Simulation summary

HSE06 run on wurtzite aluminum nitride (P63mc, #186), Ge substitutional on Al next to a Zn substitutional on Al (Ge(Al)–Zn(Al)), charge +1, spin 1/2, about C1 symmetry, nucleus: N with 3 Al at 1.85 to 1.89 Å and 1 Zn at 1.95 Å, 3.29 Å from the atom with the most spin finished: ¹⁴N Fermi contact hyperfine constant = 2.48 MHz, axial part b of the ¹⁴N hyperfine interaction (A∥ = a_iso + 2b) = 3.59 MHz, e²Qq/h (¹⁴N) = 1.09 MHz, EFG asymmetry (Vxx − Vyy)/Vzz = 0.40, spin density integrated over the atom's Voronoi cell = 0.067 electrons, integrated s spin density inside the atomic PAW sphere = 0.002 electrons